First-principles data

Within r2SCAN, a rhombohedral Ta2NiAl3(11-20) slab (space group R-3m, rhombohedral) (non-spin-polarized) is found to have a work function of 4.34 eV.
Within LDA, a tetragonal Pd7Zn3(110) slab (space group P4/mmm, tetragonal) is found to have a work function of 5.30 eV.